HSE06 hybrid DFT run on monoclinic zirconia, V_O-C_O pair, charge +1, spin 1/2, on the O site with 4 Zr at a mean 2.21 Å and the O site with 3 Zr at a mean 2.09 Å, about C1 symmetry, nucleus: Zr with 6 O at 2.07 to 2.24 Å and 1 C at 2.38 Å, 2.38 Å from the atom with the most spin (remark: this charge is never the stable one; the isotropic part lacks core polarization) finished: anisotropic component (A∥ − A_iso)/2 of the ⁹¹Zr hyperfine tensor = -12.7 MHz
HSE06 hybrid DFT run on monoclinic HZO (HfZrO₄) in Pc, No. 7, V_Hf center, polar orthorhombic phase, Hf and Zr in alternate (001) planes, charge -3, spin 1/2, about C1 symmetry, nucleus: Zr with 7 O at 2.03 to 2.31 Å, 4.14 Å from the atom with the most spin (remark: this charge is never the stable one; the isotropic part lacks core polarization) finished: anisotropic component (A∥ − A_iso)/2 of the ⁹¹Zr hyperfine tensor = -3.26 MHz